Calculated properties

C5H11NO2 (Pnma) was studied in r2SCAN+rVV10, where its valence-band separation E_v1 − E_v2 equals 0.00 eV.
BaAgScS3 (Pnma, #62) was studied in r²SCAN, where its valence-band separation E_v1 − E_v2 equals 0.00 eV.
Within r²SCAN, K2Ga2Sb2O7 (P-3m1, #164) is found to have a valence-band separation E_v1 − E_v2 of 0.24 eV.
Within r2SCAN+rVV10, KLi2NbSe4 (I-42m, #121) is found to have a valence-band separation E_v1 − E_v2 of 0.07 eV.